Computed values

r2SCAN+rVV10 run on 3-cation-layer free-standing (0001) slab of hexagonal wurtzite AlN (P63mc), bare, faces named by its polarization as cut (remark: not checked against measurements; the film left that phase as it relaxed, and what it became depends on the search) finished: excess stress per face along the cell's 3.10 Å edge (positive if tensile) = -8.30 N/m, excess stress per face perpendicular to the cell's 3.10 Å edge (positive if tensile) = -8.30 N/m, magnitude of the shear excess stress per face along the cell's 3.10 Å edge = 0.00 N/m